First-principles data

Formula & System & Theory & O-H bond length of the most positive H [Å] & Zero-point energy [kJ/mol] & Coordination number of W \\
\hline
uncharged aqueous species [WF4(OH)(H2O)] & six-coordinate octahedral, total spin 1/2 & B3LYP-D4/C-PCM with no outer waters & 0.970 & 120.0 & 6 \\